{"compound": "LaYFe2CGe2", "space_group": "Cm", "method": "DFT (PBEsol)", "minimum atomic pair distance r_min [Å]": 1.769}
{"compound": "HfTaNiSi2", "space_group": "C2/m", "method": "r2SCAN meta-GGA", "minimum atomic pair distance r_min [Å]": 2.227}
{"compound": "Y4SnTe4", "space_group": "C2/m", "method": "r2SCAN meta-GGA", "minimum atomic pair distance r_min [Å]": 3.059}
{"compound": "W5Mo7", "space_group": "C2/m", "method": "r2SCAN meta-GGA", "minimum atomic pair distance r_min [Å]": 2.731}
{"compound": "Sr2CaZn9", "space_group": "C2/m", "method": "r2SCAN meta-GGA", "minimum atomic pair distance r_min [Å]": 2.593}
{"compound": "InGaNAs", "space_group": "Cm", "method": "r2SCAN meta-GGA", "minimum atomic pair distance r_min [Å]": 2.045}
{"compound": "MgPbSe2", "space_group": "C2/m", "method": "HSE06 hybrid DFT", "minimum atomic pair distance r_min [Å]": 2.697}
{"compound": "Sr3Au4Al2", "space_group": "C2/m", "method": "r2SCAN meta-GGA", "minimum atomic pair distance r_min [Å]": 2.578}
{"compound": "LaBrI2", "space_group": "P21/m", "method": "HSE06 hybrid DFT", "minimum atomic pair distance r_min [Å]": 3.087}
{"compound": "Ca3PdZn8", "space_group": "C2/m", "method": "r2SCAN meta-GGA", "minimum atomic pair distance r_min [Å]": 2.618}
{"compound": "KGdPdO3", "space_group": "C2/m", "method": "DFT (PBEsol)", "minimum atomic pair distance r_min [Å]": 1.958}
{"compound": "Rb4Au2O", "space_group": "C2/m", "method": "HSE06 hybrid DFT", "minimum atomic pair distance r_min [Å]": 2.685}
{"compound": "TaV5C6", "space_group": "C2/m", "method": "r2SCAN meta-GGA", "minimum atomic pair distance r_min [Å]": 2.044}
{"compound": "RhBi2", "space_group": "P21/c", "method": "r2SCAN meta-GGA", "minimum atomic pair distance r_min [Å]": 2.691}
{"compound": "PdAg2F5", "space_group": "C2/c", "method": "DFT (PBEsol)", "minimum atomic pair distance r_min [Å]": 1.957}
{"compound": "RbAg3Te2", "space_group": "C2/m", "method": "DFT (PBEsol)", "minimum atomic pair distance r_min [Å]": 2.725}
{"compound": "RuNi4Al5", "space_group": "C2/m", "method": "r2SCAN meta-GGA", "minimum atomic pair distance r_min [Å]": 2.455}
{"compound": "Co2V2O7", "space_group": "C2/m", "method": "HSE06 hybrid DFT", "minimum atomic pair distance r_min [Å]": 1.684}
{"compound": "SrGaSiH(11-20) slab", "space_group": "P3m1", "system": "4.2 Å thick film", "method": "r2SCAN meta-GGA", "remark": "doubtful", "minimum atomic pair distance r_min [Å]": 1.645}
{"compound": "BiSb3Te6", "space_group": "P21/m", "method": "DFT (PBEsol)", "minimum atomic pair distance r_min [Å]": 2.848}
{"compound": "Ti6RhNi5", "space_group": "C2/m", "method": "DFT (PBEsol)", "minimum atomic pair distance r_min [Å]": 2.499}
{"compound": "Mg4NiO5", "space_group": "C2/m", "method": "r2SCAN meta-GGA", "minimum atomic pair distance r_min [Å]": 2.079}
{"compound": "FeAs4", "space_group": "C2/m", "method": "r2SCAN meta-GGA", "minimum atomic pair distance r_min [Å]": 2.318}
{"compound": "CuAlSSe", "space_group": "Cc", "method": "HSE06 hybrid DFT", "minimum atomic pair distance r_min [Å]": 2.272}